Simulation summary

| compound | space group | case | method | result | experiment |
|---|---|---|---|---|---|
| monoclinic Sr2CuTaO6 | C2/m | - | r2SCAN+U with independent particles and r2SCAN+U's gap | spread of the onset of absorption between polarisations 0.02 eV; electronic permittivity by independent particles 8.20; absorption coefficient at 589 nm 40.72 per μm | - |
| In2GaSiS3 | P-3m1 | - | r2SCAN with independent particles and HSE06's gap | spread of the onset of absorption between polarisations 1.34 eV; electronic permittivity by independent particles 7.17; limiting solar efficiency of a film 500 nm thick 23.5 %; absorption coefficient at 589 nm 1.65 per μm | - |
| orthorhombic CuSbTeSe | Cmc21 | - | r2SCAN with independent particles and HSE06's gap | spread of the onset of absorption between polarisations 0.05 eV; electronic permittivity by independent particles 12.59; limiting solar efficiency of a film 30 nm thick 10.1 %; absorption coefficient at 589 nm 27.74 per μm | - |
| orthorhombic YIrSeS2 | Pnma | gap: HSE06, wavelength: 800, thickness: 500 | r2SCAN with independent particles and HSE06's gap | spread of the onset of absorption between polarisations 0.10 eV; absorption coefficient at 800 nm 0.00 per μm; limiting solar efficiency of a film 500 nm thick 21.0 %; electronic permittivity by independent particles 11.29 | - |
| Ti5WO13 | C2 | gap: HSE06, wavelength: 589, thickness: 500 | r2SCAN with independent particles and HSE06's gap | spread of the onset of absorption between polarisations 0.14 eV; absorption coefficient at 589 nm 0.00 per μm; limiting solar efficiency of a film 500 nm thick 0.2 %; electronic permittivity by independent particles 5.90; Abbe number 16.5 | - |
| orthorhombic BaPrAuS3 | Cmcm | - | r2SCAN+rVV10 with independent particles and HSE06's gap | spread of the onset of absorption between polarisations 0.19 eV; electronic permittivity by independent particles 6.56; limiting solar efficiency of a film 500 nm thick 8.3 %; absorption coefficient at 589 nm 0.00 per μm | - |
| rhombohedral Ni3GeO6 | R3 | gap: HSE06, wavelength: 589, thickness: 500 | r2SCAN+U with independent particles and HSE06's gap | spread of the onset of absorption between polarisations 0.02 eV; absorption coefficient at 589 nm 0.00 per μm; limiting solar efficiency of a film 500 nm thick 17.6 %; electronic permittivity by independent particles 7.25 | - |
| witherite (BaCO3) | Pnma | gap: HSE06, wavelength: 589, thickness: 500 | r2SCAN with independent particles and HSE06's gap | spread of the onset of absorption between polarisations 1.28 eV; absorption coefficient at 589 nm 0.00 per μm; limiting solar efficiency of a film 500 nm thick 0.0 %; electronic permittivity by independent particles 2.69; Abbe number 65.1 | - |
| monoclinic SrLaTaVO6 | Pc | - | r2SCAN+U with independent particles and r2SCAN+U's gap | spread of the onset of absorption between polarisations 0.06 eV; electronic permittivity by independent particles 5.78; absorption coefficient at 589 nm 33.88 per μm; limiting solar efficiency of a film 30 nm thick 11.8 % | - |
| CoVO4 | Cc | - | r2SCAN+U with independent particles and r2SCAN+U's gap | spread of the onset of absorption between polarisations 0.04 eV; electronic permittivity by independent particles 9.60 | - |
| orthorhombic LuCuO3 | Pbcm | - | r2SCAN+U with independent particles and r2SCAN+U's gap | spread of the onset of absorption between polarisations 0.02 eV; electronic permittivity by independent particles 7.91; absorption coefficient at 589 nm 41.35 per μm; limiting solar efficiency of a film 50 nm thick 15.0 % | - |
| β-GaSe | P63/mmc | - | r2SCAN with independent particles and HSE06's gap | spread of the onset of absorption between polarisations 1.39 eV; electronic permittivity by independent particles 7.45; limiting solar efficiency of a film 500 nm thick 18.2 %; absorption coefficient at 589 nm 1.10 per μm | electronic permittivity 5.76 (hexagonal, along c) |
| orthorhombic Zn3Ga2Te4 | Pmm2 | - | r2SCAN+rVV10 with independent particles and HSE06's gap | spread of the onset of absorption between polarisations 0.95 eV; electronic permittivity by independent particles 9.53; limiting solar efficiency of a film 500 nm thick 14.5 %; absorption coefficient at 589 nm 6.05 per μm | - |
| orthorhombic Sr2CuO3 | Immm | - | r2SCAN+U with independent particles and r2SCAN+U's gap | spread of the onset of absorption between polarisations 1.12 eV; electronic permittivity by independent particles 5.19; absorption coefficient at 589 nm 21.61 per μm; limiting solar efficiency of a film 50 nm thick 17.8 % | - |
| tetragonal NaInBr2 | I41/amd | - | r2SCAN with independent particles and HSE06's gap | spread of the onset of absorption between polarisations 0.13 eV; electronic permittivity by independent particles 4.74; limiting solar efficiency of a film 500 nm thick 17.1 %; absorption coefficient at 589 nm 0.00 per μm | - |
| monoclinic Bi8TiF6 | P21/m | gap: HSE06, wavelength: 193, thickness: 500 | r2SCAN with independent particles and HSE06's gap | spread of the onset of absorption between polarisations 0.31 eV; absorption coefficient at 193 nm 94.19 per μm; limiting solar efficiency of a film 500 nm thick 21.8 %; electronic permittivity by independent particles 11.41 | - |
| CuAu-ordered Ga2SbAs | P-4m2 | - | r2SCAN with independent particles and HSE06's gap | spread of the onset of absorption between polarisations 0.13 eV; electronic permittivity by independent particles 12.29; limiting solar efficiency of a film 500 nm thick 22.8 %; absorption coefficient at 589 nm 8.35 per μm | - |
| rhombohedral Cd2TiNbO6 | R-3 | gap: HSE06, wavelength: 589, thickness: 500 | r2SCAN with independent particles and HSE06's gap | spread of the onset of absorption between polarisations 0.00 eV; absorption coefficient at 589 nm 0.00 per μm; limiting solar efficiency of a film 500 nm thick 6.2 %; electronic permittivity by independent particles 4.80; Abbe number 9.2 | - |
| orthorhombic YCuO3 | Pnma | - | r2SCAN+U with independent particles and r2SCAN+U's gap | spread of the onset of absorption between polarisations 0.18 eV; electronic permittivity by independent particles 9.27; absorption coefficient at 589 nm 26.16 per μm; limiting solar efficiency of a film 30 nm thick 8.4 % | - |
| SnGe7B24 | Cm | gap: HSE06, wavelength: 589, thickness: 500 | r2SCAN with independent particles and HSE06's gap | spread of the onset of absorption between polarisations 0.03 eV; absorption coefficient at 589 nm 0.00 per μm; limiting solar efficiency of a film 500 nm thick 8.7 %; electronic permittivity by independent particles 10.32 | - |
| monoclinic Sc(C2H3O3N2)(OH)F | P21 | gap: HSE06, wavelength: 589, thickness: 500 | r2SCAN with independent particles and HSE06's gap | spread of the onset of absorption between polarisations 0.27 eV; absorption coefficient at 589 nm 0.00 per μm; limiting solar efficiency of a film 500 nm thick 0.0 %; electronic permittivity by independent particles 2.62; Abbe number 47.9 | - |
| monoclinic Lu2Sn4O7 | P21 | - | r2SCAN with independent particles and HSE06's gap | spread of the onset of absorption between polarisations 0.18 eV; electronic permittivity by independent particles 5.44; limiting solar efficiency of a film 500 nm thick 8.8 %; absorption coefficient at 589 nm 0.00 per μm | - |
| monoclinic Ga4As4H4ICl3 | Pm | - | r2SCAN+rVV10 with independent particles and HSE06's gap | spread of the onset of absorption between polarisations 1.93 eV; electronic permittivity by independent particles 5.51; limiting solar efficiency of a film 500 nm thick 20.7 %; absorption coefficient at 589 nm 1.23 per μm | - |
| monoclinic Cd3Ga2Si2As2P2S4 | P2 | gap: HSE06, wavelength: 532, thickness: 500 | r2SCAN with independent particles and HSE06's gap | spread of the onset of absorption between polarisations 0.27 eV; absorption coefficient at 532 nm 0.41 per μm; limiting solar efficiency of a film 500 nm thick 13.0 %; electronic permittivity by independent particles 7.26 | - |